Computed values

Rb₂TlInO₄ in P2/m, -2% equibiaxial strain in (010) / PBEsol / static dielectric constant: 12.4
CaLaAsSe in R3m / r2SCAN / static dielectric constant: 18.8
MgZnGe₂O₆ in C2/c / r2SCAN / static dielectric constant: 9.5
CsScS₂ in P6₃/mmc, under 1.5 GPa / r2SCAN / static dielectric constant: 13.1
Rb₃RhH₆ in Fm-3m, -2.4% strain along the [110] axis, no transverse cell relaxation / r2SCAN / static dielectric constant: 7.1
LiCuInAlTe4 in I-4 / r2SCAN / static dielectric constant: 10.0
SrCaSn₃O₈ in Cm / PBEsol / static dielectric constant: 9.7
orthorhombic lanthanum yttrium oxide / r2SCAN / static dielectric constant: 39.4 [experimental value: LaYO3 (Pnma): static permittivity 29 (film, La2O3 and Y2O3 combined 1:1)]